Calculated properties

CCHO + O → CCO + OH reaction with all species adsorbed on Ir(211) by rev-vdW-DF2 (remark: this method missed its lab check) => activation barrier from the separately adsorbed reactants 1.62 eV